DFT results

Task: estimate the r²SCAN result for Ba3SrTa2O9 (space group P-3m1).
Answer: CBM effective mass 0.71 mₑ

Task: estimate the TPSS result for PbF2 (plumbous fluoride) (space group No. 19) (lattice parameters set to SnF2 values).
Answer: calculated electronic band gap 4.37 eV
In experiments on unstrained PbF2 (phase not stated), the band gap is 5.8 eV (300 K).

Q: What does MACE-MPA-0 (machine-learned potential) give for Sn4P3 (tetratin triphosphide) (space group No. 166) (uniaxial strain ∥ [11-20]: +1.5%)?
A: The energy difference ΔE with respect to the unstrained lattice is 0.973 meV/atom and the applied uniaxial stress (σ > 0 for tension) is 0.872 GPa.

Q: What does HSEsol give for a 2D sheet of WMoO6 (remark: doubtful)?
A: The electron affinity (EA) is 8.10 eV.

Q: What does GGA-PBE give for GaSc4N5 (space group No. 160) (remark: doubtful)?
A: The hole effective mass m_h* harmonically averaged over directions is 2.226 mₑ.

Task: estimate the GGA-PBE result for TeO2Se (space group No. 123).
Answer: density of electronic states g(E) within roughly 0.2 eV on either side of the Fermi level 0.788 states/eV per atom and average band velocity magnitude at E_F 3.664 10⁵ m/s

Task: estimate the PBE+D3(BJ) result for ScAlTe3 (space group No. 156).
Answer: calculated electronic band gap 0.27 eV

Task: estimate the PET-MAD-S 1.6 (machine-learned potential) result for NbTiGa6 (space group No. 12).
Answer: polycrystalline shear modulus in the Voigt-Reuss-Hill approximation 73.06 GPa and aggregate Young's modulus Y (VRH) 176.1 GPa

Task: estimate the GGA-PBE result for SnSi3O8 (space group P3m1).
Answer: volumetric mass density 2.312 g/cm^3, mean nearest-neighbor separation 1.640 Å, a 5.464 Å, unit-cell parameter c 9.196 Å and average of the 4 shortest interatomic distances from the Sn site 1.894 Å

Q: What does GGA-PBE give for spinel iron thiochromite (space group No. 227) (-0.5% equibiaxial strain in (001)) (remark: not the ground state)?
A: The magnetization M is 1.39 μB per atom.
Measurements on unstrained FeCr2S4 (spinel, Fd-3m) find a saturation moment per atom of 0.227 μB.

Q: What does r²SCAN give for Ni (nickel)?
A: The magnetization M is 0.76 μB per atom.
Experiment gives it a saturation moment per atom of 0.604 μB (fcc).

Task: estimate the PET-OMAD-S+D3(BJ) (machine-learned potential) result for MgAl2SiO6 (space group No. 164) (+3% equibiaxial strain in (0001)).
Answer: mean atomic volume 10.4 Å^3/atom